Relaxed structures from a DFT study of an extra B atom in amorphous W2N

They can include metastable forms, forms that only their symmetry keeps from distorting, and reference structures, such as a clean host or a free molecule. Many lattices were held, and may come from another functional. Learned potentials proposed many of the starting structures, and made any amorphous part.

A cell of the glass with one added B atom (1 B, 36 N and 72 W atoms), relaxed in r2SCAN:
109
Lattice="11.3429 0.0958 0.1849 0.0939 11.2047 -0.1757 0.1806 -0.1729 11.2109" pbc="T T T"
N 9.099 7.568 0.138
W 5.346 9.257 0.128
W 10.538 6.122 0.31
W 11.046 0.354 0.501
W 10.301 3.021 0.528
W 7.612 6.195 0.456
W 0.761 8.794 0.491
W 1.802 2.011 0.587
W 2.119 6.349 0.627
W 3.624 4.006 0.88
W 4.959 6.578 0.903
N 10.408 9.688 1.07
W 4.726 1.083 1.348
N 7.225 9.43 1.302
N 8.803 0.477 1.457
N 4 10.426 1.522
W 7.505 2.048 1.619
W 0.953 4.342 1.869
W 8.86 8.343 1.934
W 3.306 8.502 1.954
N 1.514 7.795 2.082
N 9.313 2.954 2.311
W 9.19 5.062 2.294
W 2.089 11.132 2.274
W 6.092 4.505 2.682
W 11.219 6.926 2.846
W 6.4 8.194 2.778
W 10.476 10.67 2.779
W 7.571 10.837 2.763
W 11.346 2.25 3.048
N 5.248 6.388 2.953
W 3.042 2.6 3.058
W 3.322 5.467 3.091
N 10.08 8.468 3.532
N 0.709 10.148 3.547
N 1.209 5.634 3.581
W 4.678 10.272 3.594
W 5.664 1.696 3.692
N 7.79 5.197 3.795
N 1.707 1.339 3.926
W 8.209 3.137 4.107
N 9.105 10.975 4.206
W 8.886 6.888 4.366
N 6.272 -0.002 4.478
N 6.214 3.456 4.494
N 2.752 4.046 4.517
W 10.905 4.908 4.643
W 4.168 7.49 4.559
W 2.076 9.474 4.632
N 5.694 8.792 4.684
N 10.399 2.947 4.755
N 2.332 7.633 5.247
W 3.093 0.527 5.333
W 1.115 2.857 5.334
W 9.075 9.297 5.375
W 9.864 1.189 5.547
W 4.444 3.643 5.461
W 6.767 5.151 5.565
W 2.233 5.648 5.722
N 8.091 2.052 5.797
N 10.058 7.505 5.866
W 6.67 7.701 6.102
W 5.783 10.516 6.226
N 2.992 2.401 6.32
N 0.272 1.331 6.361
N 7.779 10.386 6.409
N 9.994 5.032 6.465
N 10.463 10.32 6.715
W 1.097 10.79 6.883
W 8.633 3.586 6.978
W 4.601 6.03 7.006
W 4.665 1.593 7.221
N 1.027 6.687 7.241
W 2.517 8.17 7.225
W 8.849 6.584 7.308
W 11.024 8.41 7.287
W 0.269 4.685 7.383
W 7.678 1.024 7.529
W 2.985 3.689 7.902
W 10.593 2.149 8.13
W 7.784 9.328 8.138
W 3.406 10.759 8.116
W 6.122 3.727 8.175
N 7.833 4.992 8.202
W 5.13 8.696 8.243
N 1.054 3.059 8.423
W 10.049 10.831 8.762
N 4.632 6.859 8.895
W 6.662 6.407 9.005
W 5.825 0.256 9.27
W 1.547 1.25 9.324
W 1.12 6.807 9.3
W 1.129 9.578 9.282
W 9.767 7.866 9.481
N 6.414 9.624 9.618
W 8.842 4.534 9.821
W 4.102 5.158 9.776
W 8.256 1.967 9.891
N 8.913 9.629 9.931
W 4.132 2.241 9.999
N 10.216 1.363 10.16
W 1.419 4.134 10.194
W 3.334 7.965 10.162
N 10.756 4.269 10.353
N 6.485 7.332 10.824
W 3.034 10.626 10.842
B 6.351 1.563 10.996
W 6.292 3.811 11.096
W 7.677 10.775 11.087

A cell of the glass after its guest was taken out (36 N and 72 W atoms), relaxed in r2SCAN:
108
Lattice="11.3429 0.0958 0.1849 0.0939 11.2047 -0.1757 0.1806 -0.1729 11.2109" pbc="T T T"
N 9.074 7.545 0.148
W 5.362 9.292 0.105
W 10.531 6.116 0.317
W 11.069 0.324 0.524
W 10.296 3.011 0.536
W 7.606 6.139 0.451
W 0.791 8.801 0.493
W 1.772 2.019 0.614
W 2.13 6.357 0.626
W 3.602 3.976 0.852
W 4.96 6.539 0.863
N 10.419 9.657 1.079
W 4.759 1.199 1.292
N 7.21 9.448 1.305
N 8.864 0.471 1.494
N 4.051 10.483 1.495
W 7.556 2.069 1.569
W 0.95 4.348 1.867
W 8.836 8.328 1.938
W 3.331 8.529 1.923
N 1.542 7.805 2.096
N 9.314 2.941 2.325
W 9.192 5.055 2.307
W 2.12 11.142 2.269
W 6.093 4.47 2.628
W 7.596 10.845 2.749
W 11.235 6.943 2.837
W 6.37 8.171 2.769
W 10.474 10.641 2.785
N 5.255 6.357 2.931
W 11.363 2.256 3.069
W 3.074 2.604 3.061
W 3.325 5.456 3.07
N 10.082 8.474 3.521
N 0.733 10.163 3.545
N 1.212 5.63 3.576
W 4.672 10.242 3.608
W 5.667 1.69 3.711
N 7.782 5.205 3.781
N 1.727 1.346 3.929
W 8.194 3.136 4.107
N 9.104 10.969 4.215
N 6.368 11.188 4.278
W 8.886 6.902 4.356
N 6.199 3.469 4.485
N 2.75 4.038 4.516
W 10.903 4.921 4.644
W 4.191 7.444 4.566
W 2.096 9.473 4.621
N 5.693 8.772 4.677
N 10.384 2.968 4.752
N 2.343 7.631 5.226
W 3.114 0.541 5.338
W 1.104 2.862 5.335
W 9.043 9.315 5.401
W 9.847 1.202 5.53
W 4.44 3.644 5.471
W 6.76 5.176 5.531
W 2.217 5.645 5.702
N 8.069 2.049 5.793
N 10.035 7.524 5.873
W 6.672 7.711 6.112
W 5.802 10.528 6.237
N 2.991 2.392 6.327
N 0.255 1.333 6.353
N 9.976 5.052 6.458
N 7.802 10.473 6.457
N 10.471 10.306 6.735
W 8.608 3.606 6.948
W 1.105 10.799 6.87
W 4.58 6.036 7.004
W 4.705 1.59 7.21
N 1.032 6.685 7.227
W 2.518 8.158 7.216
W 8.829 6.579 7.316
W 11.021 8.407 7.287
W 0.242 4.706 7.38
W 7.644 1.09 7.559
W 2.946 3.682 7.892
W 10.545 2.147 8.109
W 7.791 9.359 8.14
W 3.424 10.767 8.116
N 7.811 4.966 8.213
W 6.134 3.649 8.256
W 5.153 8.738 8.297
N 0.997 3.071 8.415
W 10.073 10.828 8.795
N 4.622 6.873 8.886
W 6.649 6.398 9.006
W 1.439 1.246 9.343
W 1.124 6.806 9.296
W 1.155 9.573 9.283
W 5.852 0.381 9.425
W 9.781 7.819 9.479
N 6.44 9.682 9.632
W 8.825 4.502 9.829
W 4.082 5.155 9.756
W 3.936 2.208 9.899
N 8.948 9.574 9.919
W 8.255 1.91 9.989
N 10.284 1.385 10.155
W 1.396 4.144 10.187
W 3.348 7.975 10.167
N 10.735 4.26 10.369
N 6.49 7.321 10.822
W 3.062 10.661 10.847
W 6.241 3.644 11.058
W 7.797 10.749 11.068

A cell of the glass after its guest was taken out (36 N and 72 W atoms), relaxed in r2SCAN:
108
Lattice="11.3429 0.0958 0.1849 0.0939 11.2047 -0.1757 0.1806 -0.1729 11.2109" pbc="T T T"
N 9.071 7.538 0.136
W 5.362 9.277 0.13
W 10.539 6.119 0.308
W 7.614 6.116 0.443
W 11.07 0.307 0.527
W 10.31 3.035 0.54
W 0.797 8.792 0.494
W 1.778 2.009 0.629
W 2.131 6.346 0.63
W 3.615 3.965 0.833
W 4.965 6.522 0.856
N 10.425 9.653 1.09
N 7.217 9.432 1.304
W 4.756 1.171 1.36
N 8.862 0.449 1.541
N 4.037 10.465 1.5
W 7.582 2.065 1.556
W 0.959 4.349 1.863
W 8.836 8.313 1.927
W 3.327 8.515 1.935
N 1.54 7.794 2.099
N 9.324 2.926 2.332
W 9.194 5.051 2.297
W 2.117 11.127 2.273
W 6.12 4.474 2.606
W 11.234 6.935 2.836
W 6.366 8.162 2.777
W 10.463 10.619 2.806
W 7.575 10.825 2.761
N 5.254 6.349 2.922
W 3.074 2.604 3.049
W 11.367 2.244 3.062
W 3.326 5.451 3.058
N 10.081 8.474 3.505
N 1.218 5.627 3.58
N 0.737 10.152 3.557
W 4.677 10.253 3.601
W 5.684 1.688 3.722
N 7.791 5.216 3.783
N 1.729 1.341 3.926
W 8.198 3.147 4.104
N 9.082 10.968 4.215
N 6.364 11.184 4.303
W 8.892 6.909 4.352
N 6.197 3.489 4.47
N 2.758 4.037 4.511
W 10.909 4.913 4.636
W 4.173 7.436 4.559
W 2.099 9.479 4.644
N 10.394 2.962 4.745
N 5.669 8.771 4.684
N 2.334 7.63 5.235
W 3.113 0.542 5.331
W 1.106 2.862 5.332
W 9.019 9.325 5.408
W 9.847 1.202 5.524
W 4.443 3.651 5.468
W 6.755 5.181 5.525
W 2.191 5.644 5.69
N 8.063 2.055 5.782
N 10.019 7.557 5.878
W 6.644 7.718 6.111
W 5.801 10.543 6.25
N 0.257 1.335 6.345
N 2.999 2.394 6.323
N 9.952 5.083 6.426
N 7.81 10.486 6.481
N 10.46 10.31 6.72
W 8.611 3.622 6.93
W 1.098 10.82 6.888
W 4.579 6.06 7.007
W 4.7 1.598 7.21
N 1.008 6.678 7.212
W 2.516 8.134 7.242
W 8.826 6.607 7.32
W 11.034 8.424 7.282
W 0.207 4.705 7.371
W 7.666 1.099 7.553
W 2.929 3.698 7.878
W 3.437 10.704 8.03
W 10.527 2.163 8.077
W 7.773 9.362 8.143
N 7.804 4.985 8.194
W 6.138 3.656 8.257
N 0.979 3.07 8.404
W 5.174 8.784 8.402
W 10.058 10.841 8.819
N 4.612 6.881 8.891
W 6.645 6.412 9.002
W 1.13 6.806 9.289
W 1.152 9.572 9.293
W 1.308 1.198 9.385
W 5.901 0.478 9.478
W 9.789 7.822 9.47
W 4.088 5.135 9.738
N 6.458 9.749 9.669
W 8.848 4.52 9.802
W 3.888 2.17 9.862
N 8.951 9.565 9.917
W 8.293 1.923 9.99
N 10.377 1.404 10.15
W 1.414 4.12 10.175
W 3.35 7.965 10.184
N 10.751 4.275 10.361
N 6.499 7.314 10.825
W 3.071 10.662 10.816
W 6.235 3.585 11.028
W 7.826 10.753 11.072
